With HISS, we obtain for tetragonal ordered Cd0.5Hg0.5S(110) surface (I-42d) (t_film = 4.1 Å) an E_vac − E_CBM of 3.72 eV.